First-principles data

Cu2Sb-type diiron arsenide, neutral antisite arsenic on the iron sublattice (AsFe) (9-fold site), 24-site supercell; DFT (PBE); average outward breathing displacement of the defect's nearest neighbours 0.052 Å; maximum host-atom displacement Δr_max 0.172 Å
(101̄0)-oriented AuCdSn₂ surface (space group P3̄m1, trigonal), thickness t = 15.6 Å; DFT (PBEsol); mean nearest-neighbour distance 2.794 Å; slab thickness between the outermost nuclei 13.86 Å; shortest interatomic contact 2.771 Å
SnSi₄C₃Ge₂ (space group Cm, monoclinic), aluminum substituting for silicon (AlSi) (site 4 of 4), 1 in every 12 substituted; PBE+D3(BJ) (remark: doubtful: it includes the strain energy of another functional's geometry); substitution energy E_sub 0.11 eV
GaAl₅As₂P₄ (space group Cm, monoclinic); revPBE; DOS within ~0.4 eV of E_F 0.216 states/eV per atom
NaMnO2 (space group P2/c); DFT (PBE); a 2.858 Å; lattice parameter b 6.347 Å; lattice parameter c 5.679 Å
Al₂B₃P₅ (space group Cm, monoclinic); PET-MAD-S 1.6 (machine-learned potential); heat of formation -0.36 eV per atom
GaAl5P3As3 (space group P3m1); PET-OMAD-S (machine-learned potential); Hill shear modulus 39.34 GPa; aggregate Young's modulus Y (VRH) 100.4 GPa; elastic tensor component C11 135.7 GPa; elastic tensor component C12 49.51 GPa; elastic tensor component C13 39.67 GPa; elastic tensor component C33 143.3 GPa
PtCuTeS (space group I4̄m2, tetragonal); LAK (remark: doubtful: it includes the strain energy of another functional's geometry); heat of formation -0.02 eV per atom
Ni₃Ru₅Ge₂Si₂ (space group Pm, monoclinic); MACE-MPA-0 (machine-learned potential); bulk modulus 210 GPa
AgInS2 (space group R-3m), (11-20) surface, 5.7 Å film; DFT (PBE); mean nearest-neighbour distance 2.540 Å; slab thickness between the outermost nuclei 3.834 Å; shortest interatomic contact 2.467 Å
TiVC2 (space group P4/mmm), Sc substituting for Ti, 1 in 8; DFT (PBEsol); a 2.987 Å; lattice parameter c 4.204 Å; mean dopant–neighbour distance over the 6 closest atoms 2.154 Å; ΔV_atom/V_atom 1.163 %
ordered Sn₀.₁₂₅Si₀.₃₇₅Ge₀.₅ (space group P4̄3m, cubic); GFN1-xTB (tight binding); cell volume per atom 24.1 A^3/atom
H-LaBO3 (space group P21/m), (010) surface, 7.7 Å film; DFT (PBE); ionization potential (IP) 6.23 eV
La2YLuO6 (space group Cm), (010) surface, 5.7 Å film; DFT (PBE); ionization potential (IP) 4.02 eV
(110)-oriented MnPdNiAl surface (space group P4mm, tetragonal), thickness t = 8.3 Å; DFT (PBE); magnetic moment 1.10 μ_B/atom
common salt, thin (001)-oriented layer, thickness of about 14 Å, with substitution of the outermost Na by Ag; DFT-LDA; calculated energy band gap 1.76 eV